Computed values

Task: estimate the HSE06 result for BiMnWO6 (Cc).
Answer: largest sphere-integrated Mn moment magnitude 3.32 Bohr magnetons

Task: estimate the HSE06 result for rhombohedral Mg₂NbMoO₆ (R3, No. 146).
Answer: largest sphere-integrated Mo moment magnitude 1.68 Bohr magnetons